At the DD-r²SCAN level, the aluminum–boron complex (Al_Si–B_Si) in zincblende silicon carbide (in its lowest form at each charge) (remark: not checked against measurements) shows a defect relaxation volume for q = 0 of -1.1 Å³, a lower bound over defect orientations of the formation energy change per unit tensile biaxial strain in the (001) plane, defect charge 0 of 1 meV/%, a (dE_f/dε_∥)_max over orientations, (001) biaxial strain, tension positive, q = 0 of 63 meV/%, a strain derivative of the defect formation energy for uniaxial stress along [110] (tensile strain positive), charge state 0, minimum over defect orientations of -7 meV/% and a strain derivative of the defect formation energy for uniaxial stress along [110] (tensile strain positive), charge state 0, maximum over defect orientations of 58 meV/%. According to HSEsol, the germanium–lithium complex (Ge_Ga–Li_Ga) in gallium nitride (in its lowest form at each charge) (remark: not checked against measurements) has a defect relaxation volume for q = 0 of 0.8 Å³, a strain derivative of the formation energy in charge state 0 under tensile biaxial strain in the (001) plane of -49 meV/%, a strain derivative of the defect formation energy for uniaxial stress along [100] (tensile strain positive), charge state 0, minimum over defect orientations of -19 meV/% and a strain derivative of the defect formation energy for uniaxial stress along [100] (tensile strain positive), charge state 0, maximum over defect orientations of -15 meV/%.